First-principles data

[hybrid DFT (HSE06)] LaZr3N4 (Cmmm): calculated band gap = 0.0 eV